Relaxed structures from a DFT study of interstitial C near the interface of Al2O3 on 4H-SiC(0001)

They can include metastable forms and reference structures, such as a clean host or a free molecule. Learned potentials proposed many of the starting structures, and made any amorphous part.

A periodic cell (Al100C151H8O162Si150, net moment 2 μB), relaxed in HSE06:
571
Lattice="10.6706 11.0892 0 -11.5242 11.0892 0 0.2194 0.2714 24.2736" pbc="T T T"
C 5.587 9.621 0.146
C -3.351 11.879 0.128
C 7.75 11.878 0.12
C -0.774 3.075 0.23
C -3.788 3.736 0.219
C -4.613 6.646 0.231
C 0.432 8.197 0.215
C -5.511 9.62 0.185
C -1.201 14.163 0.226
C -4.212 14.828 0.216
C -7.245 15.511 0.165
C 3.853 15.516 0.184
C -5.035 17.735 0.194
C 0.031 19.283 0.207
C -2.802 20.002 0.168
C 0.07 0.09 0.27
C -7.663 7.508 0.279
C 3.426 7.503 0.252
C -2.422 8.903 0.258
C -8.503 10.473 0.271
C 2.581 10.47 0.254
C -0.375 11.17 0.291
C -6.349 12.602 0.324
C 4.743 12.596 0.322
C 2.215 2.33 0.37
C 1.288 5.227 0.373
C -1.64 5.969 0.436
C 1.786 13.413 0.377
C 0.865 16.313 0.37
C -2.063 17.059 0.428
Si 4.736 6.173 0.732
Si 6.952 8.408 0.681
Si -2.493 2.512 0.796
Si -6.357 6.18 0.772
Si -4.206 8.392 0.797
Si 9.017 10.677 0.829
Si -5.042 11.348 0.81
Si 6.056 11.341 0.798
Si -2.921 13.603 0.797
Si 0.463 1.835 0.885
Si -3.369 5.438 0.909
Si 1.702 7.007 0.873
Si -7.174 9.202 0.907
Si 3.912 9.205 0.864
Si -10.214 9.894 0.876
Si 0.869 9.89 0.886
Si -2.102 10.673 0.86
Si 0.028 12.919 0.887
Si 5.178 14.347 0.851
Si -5.918 14.354 0.851
Si -3.797 16.533 0.899
Si 1.289 18.089 0.872
Si 2.636 4.047 1.002
Si -1.188 7.691 0.996
Si 3.061 12.145 0.99
Si -8.033 12.156 0.986
Si 2.208 15.131 1.007
Si -1.597 18.783 0.97
Si -0.393 4.732 1.062
Si -0.818 15.82 1.057
C 7.028 8.466 2.545
C -2.499 2.511 2.727
C -6.358 6.214 2.709
C 4.735 6.221 2.663
C -4.194 8.432 2.717
C 3.891 9.19 2.738
C 9.055 10.673 2.729
C -5.058 11.384 2.729
C 6.042 11.369 2.724
C -2.928 13.608 2.728
C 0.501 1.803 2.776
C 2.621 4.024 2.848
C -3.368 5.461 2.794
C 1.746 6.961 2.786
C -7.202 9.199 2.78
C -10.168 9.921 2.768
C 0.911 9.916 2.778
C -2.082 10.663 2.758
C -8.048 12.145 2.83
C 3.046 12.125 2.836
C 0.06 12.884 2.782
C 5.173 14.345 2.756
C -5.923 14.366 2.76
C -3.795 16.561 2.791
C 1.339 18.046 2.774
C -1.61 18.793 2.822
C -0.382 4.733 2.892
C -1.222 7.7 2.85
C 2.19 15.101 2.853
C -0.806 15.824 2.887
Si 5.304 7.971 3.09
Si 7.351 10.163 3.334
Si -1.215 1.302 3.385
Si -2.105 4.224 3.435
Si -5.081 4.983 3.391
Si 3.049 5.76 3.422
Si -2.943 7.196 3.411
Si -5.911 7.939 3.36
Si -8.902 8.684 3.409
Si 2.187 8.682 3.418
Si -0.808 9.436 3.422
Si -3.788 10.158 3.38
Si -6.754 10.906 3.416
Si 4.346 10.873 3.419
Si -9.762 11.644 3.417
Si 1.323 11.636 3.422
Si -1.662 12.387 3.397
Si -4.637 13.119 3.368
Si 6.463 13.101 3.365
Si -7.612 13.877 3.438
Si 3.484 13.859 3.438
Si -2.532 15.322 3.433
Si -5.517 16.105 3.394
Si 2.627 16.835 3.418
Si -3.331 18.297 3.369
Si -1.205 20.528 3.405
Si 0.913 3.506 3.464
Si 0.053 6.471 3.469
Si 0.481 14.59 3.463
Si -0.348 17.56 3.454
C 5.703 8.076 4.822
C 7.389 10.218 5.249
C -1.213 1.311 5.286
C 0.885 3.485 5.338
C -2.105 4.232 5.319
C 2.954 5.666 5.319
C 0.024 6.459 5.343
C -2.956 7.201 5.302
C -5.924 7.938 5.27
C -8.9 8.678 5.302
C 2.066 8.698 5.315
C -0.851 9.441 5.309
C -3.809 10.161 5.28
C -6.776 10.9 5.302
C 4.308 10.865 5.317
C -9.762 11.64 5.306
C 1.314 11.639 5.313
C -1.668 12.389 5.298
C -4.652 13.12 5.279
C 6.445 13.099 5.272
C -7.632 13.858 5.324
C 3.469 13.851 5.321
C 0.479 14.592 5.338
C -2.528 15.335 5.318
C -5.537 16.107 5.306
C 5.59 16.071 5.288
C 2.629 16.817 5.309
C -0.33 17.546 5.329
C -3.254 18.28 5.274
C -1.2 20.528 5.295
C 4.64 7.8 5.628
Si 0.477 1.772 5.938
Si -0.396 4.727 5.948
Si -3.378 5.476 5.924
Si -6.343 6.219 5.925
Si -1.255 7.705 5.932
Si -4.229 8.437 5.919
Si 7.1 8.495 5.873
Si -7.196 9.171 5.922
Si -10.173 9.913 5.928
Si 0.833 9.93 5.944
Si -2.117 10.668 5.923
Si 9.058 10.69 5.91
Si -5.077 11.393 5.916
Si 6.035 11.367 5.906
Si -8.057 12.129 5.929
Si 3.028 12.128 5.933
Si 0.04 12.871 5.942
Si -2.954 13.613 5.929
Si 8.146 13.597 5.922
Si 5.181 14.345 5.919
Si -5.922 14.356 5.928
Si 2.19 15.092 5.939
Si -0.807 15.829 5.942
Si -3.801 16.59 5.918
Si 1.36 18.043 5.944
Si -1.591 18.788 5.92
Si 2.574 3.962 5.95
Si 1.721 6.949 5.954
Si 4.607 6.066 6.055
Si 3.683 9.242 6.055
C 0.474 1.767 7.822
C 2.6 3.983 7.84
C -0.39 4.729 7.83
C -3.368 5.482 7.805
C 1.741 6.946 7.84
C -1.246 7.707 7.81
C -4.233 8.435 7.806
C 6.854 8.431 7.754
C -7.209 9.172 7.817
C 0.88 9.914 7.833
C -2.109 10.665 7.809
C 9.009 10.657 7.796
C -5.086 11.384 7.802
C 6.013 11.377 7.791
C -8.065 12.129 7.814
C 3.022 12.135 7.819
C 0.043 12.868 7.826
C -2.962 13.611 7.818
C 8.139 13.6 7.811
C -5.923 14.353 7.819
C 5.18 14.352 7.806
C 2.185 15.093 7.823
C -0.812 15.827 7.824
C -3.797 16.58 7.799
C 4.321 17.31 7.813
C 1.336 18.038 7.827
C -1.653 18.797 7.798
C 0.485 20.991 7.813
C 4.709 6.168 7.908
C 3.821 9.205 7.913
Si -0.822 2.994 8.436
Si -1.667 5.984 8.445
Si -2.532 8.934 8.442
Si 8.572 8.929 8.424
Si 5.575 9.661 8.444
Si -0.398 11.139 8.446
Si -3.396 11.883 8.445
Si 7.708 11.872 8.433
Si -6.353 12.623 8.431
Si 4.741 12.624 8.423
Si -1.251 14.096 8.437
Si 3.898 15.583 8.438
Si -2.09 17.079 8.438
Si -5.082 17.791 8.442
Si -0.803 22.214 8.435
Si 1.317 5.215 8.471
Si -4.641 6.708 8.454
Si 3.435 7.443 8.494
Si 0.457 8.18 8.462
Si -5.506 9.66 8.46
Si -8.487 10.409 8.454
Si 2.565 10.44 8.511
Si -9.344 13.351 8.46
Si 1.755 13.372 8.452
Si -4.221 14.87 8.458
Si 6.882 14.862 8.452
Si -7.219 15.544 8.498
Si 0.899 16.315 8.459
Si 3.039 18.537 8.455
Si 0.051 19.266 8.45
C -0.836 2.982 10.314
C -1.649 6.002 10.316
C -4.637 6.703 10.337
C -2.535 8.941 10.319
C 8.56 8.936 10.3
C -0.386 11.123 10.328
C -3.419 11.876 10.34
C 7.681 11.868 10.329
C -6.355 12.638 10.302
C 4.74 12.638 10.296
C -1.264 14.08 10.315
C 3.898 15.576 10.331
C -2.076 17.094 10.308
C -5.071 17.797 10.329
C 0.051 19.252 10.341
C -0.804 22.199 10.314
C 1.318 5.2 10.377
C 3.436 7.44 10.381
C 0.471 8.166 10.356
C 5.573 9.649 10.353
C -5.519 9.652 10.364
C -8.493 10.422 10.358
C 2.582 10.441 10.402
C -9.338 13.361 10.369
C 1.761 13.376 10.362
C -4.213 14.892 10.375
C 6.892 14.886 10.367
C -7.211 15.557 10.377
C 0.894 16.296 10.365
C 3.024 18.531 10.35
Si 0.46 1.754 10.901
Si -0.422 4.722 10.941
Si -2.114 10.66 10.912
Si 8.988 10.653 10.898
Si 0.036 12.858 10.903
Si -2.979 13.598 10.901
Si 8.119 13.588 10.894
Si -5.907 14.347 10.938
Si 5.194 14.354 10.913
Si 2.195 15.098 10.946
Si -0.847 15.818 10.938
Si 4.332 17.308 10.94
Si -1.675 18.814 10.949
Si 0.475 20.968 10.949
Si 2.609 3.992 10.97
Si -3.318 5.543 11.033
Si 4.755 6.215 10.952
Si 1.735 6.917 10.985
Si -1.253 7.724 10.963
Si -4.232 8.42 10.996
Si 6.862 8.422 10.988
Si -7.227 9.163 10.956
Si 3.862 9.168 10.964
Si 0.884 9.886 10.973
Si -5.131 11.379 10.981
Si 5.966 11.377 10.972
Si -8.041 12.151 10.965
Si 3.052 12.168 10.976
Si -3.748 16.641 11.028
Si 1.32 18.01 10.965
H 0.474 1.706 12.375
H 4.746 6.191 12.443
H 0.063 12.814 12.378
H 4.303 17.28 12.43
O -0.534 4.658 12.522
O -2.034 10.737 12.545
O 9.069 10.735 12.53
O -0.964 15.752 12.519
O 2.763 4.009 12.65
O 1.814 6.87 12.647
O -1.364 7.899 12.616
O -4.197 8.285 12.593
O 6.906 8.296 12.585
O -7.353 9.253 12.607
O 3.748 9.26 12.616
O 0.86 9.677 12.615
O -5.357 11.422 12.608
O 5.735 11.42 12.599
O -7.892 12.245 12.641
O -3.093 13.539 12.563
O 8.005 13.526 12.556
O -5.909 14.275 12.607
O 5.195 14.288 12.585
O 2.361 15.116 12.626
O 1.404 17.965 12.627
O -1.785 18.996 12.6
O 0.456 20.772 12.592
O -3.109 5.715 12.66
O 3.21 12.269 12.651
O -3.54 16.817 12.654
Al -6.857 10.824 13.474
Al 4.236 10.83 13.471
Al 3.616 14.016 13.549
Al -3.417 18.524 13.543
Al -2.995 7.428 13.553
Al -7.505 13.994 13.566
Al -1.735 4.1 13.668
Al 1.995 8.482 13.688
Al -0.941 9.433 13.692
Al 9.133 12.134 13.738
Al -2.16 15.177 13.665
Al 1.583 19.579 13.667
Al -1.361 20.528 13.678
Al -1.966 12.129 13.754
Al -4.617 13.46 13.762
Al 6.483 13.464 13.754
Al 2.546 5.416 13.944
Al 2.127 16.512 13.928
O -0.774 2.614 14.136
O -1.195 13.697 14.134
O -0.635 11.112 14.42
O 10.474 11.12 14.399
O -3.352 3.778 14.585
O -2.408 8.905 14.617
O -8.38 10.143 14.593
O 2.706 10.134 14.602
O -3.572 12.121 14.604
O 7.528 12.121 14.594
O -6.384 13.046 14.645
O 4.73 13.072 14.639
O -3.779 14.868 14.59
O -2.827 20 14.606
O 3.931 4.394 14.736
O 2.868 7.081 14.732
O 3.512 15.492 14.724
O 2.449 18.173 14.719
O 0.466 8.772 14.789
O 0.048 19.867 14.768
Al -10.012 11.043 14.867
Al 1.074 11.035 14.883
O 1.583 12.744 14.901
O -9.507 12.759 14.88
O 1.261 4.546 14.967
O 0.843 15.631 14.954
Al 0.701 2.797 15.057
O -1.327 5.219 15.058
O -5.951 10.469 15.137
O 5.127 10.501 15.145
Al 0.276 13.881 15.063
O -1.748 16.299 15.053
O -3.468 6.819 15.239
O -3.884 17.913 15.23
Al -3.138 5.141 15.726
Al -3.553 16.235 15.721
Al -4.417 11.183 15.779
Al 6.682 11.192 15.774
Al 0.14 5.487 15.988
Al -0.279 16.571 15.976
Al -7.279 9.618 16.061
Al 3.808 9.625 16.07
Al -2.95 8.383 16.221
Al 4.318 12.462 16.234
Al -3.371 19.477 16.211
Al -6.784 12.466 16.25
Al -7.084 15.48 16.422
Al 4.018 15.479 16.41
Al 2.837 7.166 16.488
Al 2.413 18.253 16.476
O -0.14 2.398 16.638
O 0.972 6.891 16.63
Al 0.369 8.618 16.614
O -10.516 10.676 16.613
O 0.571 10.672 16.632
O -0.577 13.486 16.64
O 0.548 17.979 16.612
Al -0.052 19.707 16.595
O -6.571 8.009 16.824
O 4.524 8.015 16.819
O -8.789 8.883 16.833
O -5.299 15.465 16.763
O 5.804 15.466 16.757
O 2.304 8.886 16.858
O -3.732 10.016 16.896
O 7.363 10.018 16.882
O -5.124 12.472 16.896
O 5.974 12.473 16.895
O -7.627 11.12 17.024
O 3.46 11.13 17.031
O -7.477 13.861 17.14
O 3.624 13.861 17.126
O -1.819 19.546 17.148
O -1.398 8.454 17.16
O -2.208 5.073 17.321
O 3.252 5.538 17.268
O -2.631 16.173 17.32
O 2.828 16.623 17.257
Al 0.235 0.946 17.555
O 0.345 4.708 17.644
Al -0.202 12.039 17.566
O -0.075 15.794 17.633
O -3.808 7.45 17.714
Al -4.678 14.038 17.695
Al 6.421 14.039 17.696
O -4.235 18.544 17.701
Al -1.06 3.573 17.756
Al -1.489 14.668 17.756
Al -9.179 10.436 17.85
Al 1.91 10.448 17.862
O -2.997 13.728 18.093
O 8.102 13.723 18.09
Al -5.47 7.785 18.202
Al 5.628 7.788 18.195
Al 1.879 5.171 18.416
Al -2.457 6.484 18.363
O -9.68 12.18 18.374
O 1.408 12.194 18.382
Al 1.458 16.255 18.407
Al -2.872 17.595 18.355
O -1.45 11.234 18.544
O 9.646 11.233 18.518
O 0.576 9.062 18.628
Al -8.252 13.198 18.58
Al 2.85 13.199 18.566
O 0.164 20.155 18.606
Al -3.966 10.315 18.683
Al 7.124 10.318 18.668
O -5.546 9.484 18.888
O 5.541 9.492 18.873
Al -1.201 9.067 18.985
Al -1.617 20.19 18.974
O -0.465 2.62 19.237
O 2.372 3.555 19.201
O -0.896 13.715 19.239
O 1.952 14.642 19.198
O -8.389 9.98 19.338
O -1.279 7.24 19.429
O 2.685 10.009 19.359
Al -2.378 12.557 19.402
Al 8.724 12.551 19.396
O -5.357 14.554 19.363
O 5.736 14.554 19.362
O -1.695 18.348 19.425
O -5.737 6.464 19.517
O 5.362 6.463 19.506
O 6.947 11.903 19.546
O -6.924 12.278 19.48
O 4.173 12.282 19.476
O -2.904 9.306 19.62
O 8.182 9.3 19.592
O -4.153 11.904 19.55
O 1.694 6.434 19.688
Al -6.785 10.47 19.669
Al 4.303 10.472 19.662
O 1.275 17.515 19.677
O -2.966 5.517 19.769
Al 1.78 8.418 19.837
O -3.386 16.628 19.762
Al 1.354 19.51 19.834
Al -4.622 5.121 19.949
Al -5.04 16.214 19.934
Al 1.008 2.844 20.119
Al 0.587 13.924 20.111
Al -5.609 13.145 20.458
Al 5.488 13.143 20.455
O -7.733 8.115 20.627
O 3.389 8.133 20.588
Al -1.67 6.291 20.931
Al -2.085 17.392 20.921
O -1.306 20.831 20.872
O -0.886 9.703 20.967
O -9.996 12.463 21.032
Al -6.667 6.888 21.063
Al 4.426 6.891 21.052
O 1.087 12.46 21.051
O 0.68 4.181 21.202
O -1.911 12.251 21.205
O 9.196 12.255 21.201
O 0.263 15.262 21.199
Al 1.505 5.812 21.434
Al -2.577 9.191 21.419
Al 8.553 9.203 21.379
O -6.583 10.314 21.432
O 4.516 10.328 21.425
Al 1.095 16.888 21.422
O 1.373 9.069 21.524
Al -0.375 11.358 21.502
Al 10.738 11.356 21.487
O 0.941 20.199 21.52
O 3.424 5.47 21.602
O -7.105 13.64 21.609
O 3.993 13.643 21.61
O 3.004 16.554 21.609
O -0.078 6.839 21.741
O -2.816 7.402 21.718
O -0.479 17.928 21.729
O -3.22 18.51 21.723
O -4.649 5.147 21.786
O 5.733 7.876 21.839
O -4.318 13.433 21.792
O 6.777 13.429 21.79
O -5.066 16.239 21.77
O -5.369 7.872 21.861
O -1.851 4.696 22.022
Al -8.065 9.328 22.045
Al 3.032 9.329 22.028
O -3.829 10.36 21.975
O 7.294 10.355 21.962
O -2.27 15.794 22.015
Al -8.548 12.529 22.137
Al 2.556 12.534 22.13
Al -3.268 12.034 22.385
Al 7.837 12.035 22.375
Al -3.439 3.957 22.525
Al -0.005 8.522 22.536
Al -5.345 9.593 22.493
Al 5.766 9.6 22.459
Al -3.862 15.052 22.52
Al -4.627 17.876 22.546
Al -0.385 19.583 22.544
Al -4.209 6.784 22.576
Al -7.583 15.149 22.615
Al 3.52 15.15 22.628
Al -0.256 4.219 22.746
Al -0.678 15.307 22.74
O -8.318 10.961 23.045
O 2.753 10.962 23.03
O 3.518 8.039 23.114
O -7.561 8.058 23.143
O -1.735 9.142 23.134
O -11.086 11.497 23.134
O -2.07 20.279 23.065
O 2.611 2.816 23.189
O 1.23 5.265 23.233
O -0.044 11.435 23.152
O 2.19 13.9 23.197
O 0.808 16.35 23.23
H -6.156 12.874 23.504
H 4.931 12.863 23.503
H -1.367 6.289 23.622
H -1.801 17.366 23.613
